compound, space group, method, result
K2O6PaTe, "P4mm, #99", DFT (r2SCAN), dNN(Te–O) 1.92 Å; dNN(Pa–O) 2.15 Å; dNN(K–O) 2.98 Å
K2B4O5(OH)4·H2O, P-1, DFT (r2SCAN), dNN(H–O) 0.97 Å; dNN(B–O) 1.36 Å; dNN(K–O) 2.74 Å
AgRb3Se2, "R-3c, #167", r2SCAN+rVV10, dNN(Ag–Se) 2.45 Å; dNN(Rb–Se) 3.44 Å
LaTa2Al4, I4/mmm, DFT (r2SCAN), Al–Al nearest-neighbor distance 2.71 Å; Ta–Ta nearest-neighbor distance 2.75 Å; dNN(La–Al) 3.04 Å
V2MnCo3Ga2, Pn-3m, DFT (r2SCAN), dNN(Mn–Ga) 2.49 Å; dNN(V–Co) 2.49 Å; dNN(V–Mn) 2.49 Å
AsCrHgO6, "P312, #149", r2SCAN+U, dNN(As–O) 1.83 Å; dNN(Cr–O) 1.86 Å; dNN(Hg–O) 2.37 Å
NbNiZn, "P6_3/mmc, #194", DFT (r2SCAN), dNN(Ni–Zn) 2.47 Å; Nb–Nb nearest-neighbor distance 2.59 Å
Ba8FRh2, "C2/m, #12", r2SCAN+rVV10, dNN(Ba–F) 2.62 Å; dNN(Ba–Rh) 2.88 Å
Hf3Cu2, I4/mmm, DFT (r2SCAN), Cu–Cu nearest-neighbor distance 2.59 Å; dNN(Hf–Cu) 2.76 Å; Hf–Hf nearest-neighbor distance 3.11 Å
Rb2NaPuCl6, P21/c, r2SCAN+rVV10, dNN(Pu–Cl) 2.71 Å; dNN(Na–Cl) 2.72 Å; dNN(Rb–Cl) 3.28 Å
C12H15BrN2O2, "P2_1/m, #11", r2SCAN+rVV10, dNN(C–H) 1.09 Å; dNN(O–N) 1.22 Å; dNN(C–N) 1.31 Å; C–C nearest-neighbor distance 1.42 Å; dNN(C–Br) 1.87 Å
K3PaSc2Se6, "C2/m, #12", r2SCAN+rVV10, dNN(Sc–Se) 2.77 Å; dNN(Pa–Se) 2.87 Å; dNN(K–Se) 3.19 Å